Calculations on the reaction MoOF4 → MoOF3* + F* on bare Ru(0001) (1.01 nm² cell, gas at 10 Pa) with transition-state theory on optB88-vdW//r2SCAN+rVV10 (remark: r2SCAN+rVV10 missed its lab check on sticking probabilities; a higher saddle may lie on the way; the adsorbed molecule has a nearly broken bond) yield a Arrhenius activation energy of the reaction from the adsorbed state (250 °C) of 0.15 eV, a log10 of the rate constant of the reaction from the adsorbed state in s⁻¹ (250 °C) of 11.3 and a log10 of the forward rate per site in s⁻¹, ignoring the reverse reaction (250 °C) of 4.2.